{"formula": "CsKLiAlH6", "sg": "F-43m", "xc": "HSE06 hybrid DFT", "remark": "doubtful: the cell and its end members may not have kept one structure", "excess enthalpy over a mechanical mixture of Fm-3m K2LiAlH6 and Fm-3m Cs2LiAlH6 [meV atom⁻¹]": 16.66}